DFT results

formula  space group  system  method  result  experiment
2H-tungsten diselenide  -  biaxially strained by +2.4% in the (0001) plane, cell otherwise fixed  GFN1-xTB (tight binding)  calculated E_gap 1.3 eV  unstrained WSe2 (layer-type, P63/mmc): band gap 1.2 eV
MoSTe  -  2D slab, in-plane εxx = εyy = +2%  Stillinger-Weber (force field)  minimum optical phonon frequency ω_min at the Γ point (imaginary modes negative) 157.1 cm^-1  -
ordered TiS0.5Se1.5  P3m1, #156  -  PBE+D3(BJ)  E_f -1.1 eV per atom  -
Ce2Li3Ag  R-3m  -  DFT (PBEsol)  ρ 5.480 g cm⁻³; avg. NN distance rNN 2.869 angstrom; a-axis length 5.351 angstrom; c 14.99 angstrom; mean distance d_avg of the 16 nearest atoms from the Ce site 3.331 angstrom  -
ordered Mg0.75Zn0.25O  Cmmm, #65  uniaxial ε_[010] = -2.4%, ε⊥ = 0  rigid-ion Morse (force field)  minimum optical phonon frequency ω_min at the Γ point (imaginary modes negative) 170.3 cm^-1  -
ordered Rb0.75Cs0.25Cl0.75I0.25  Pm-3m, #221  -  DFT-LDA  hole effective mass (harmonic mean over directions) 1.053 m₀  -
PtNiSi  F-43m, #216  -  DFT (PBE)  E_f -0.2 eV per atom  -
ordered Cd0.5Mg0.5Se0.5Te0.5  P4/mmm, #123  -  DFT (PBE)  E_f -0.6 eV per atom  -